DFT results

crystal & space group & theory & thermal expansion at 300 K (a) [ppm/K] & thermal expansion at 300 K (b) [ppm/K] & thermal expansion at 300 K (c) [ppm/K] \\
\hline
hexagonal GaTe & P63/mmc & r2SCAN+rVV10 & 8.1 & 8.1 & 15.3 \\
cation-ordered wurtzite Zn3WN4 & - & r²SCAN & 5.8 & 5.7 & 4.4 \\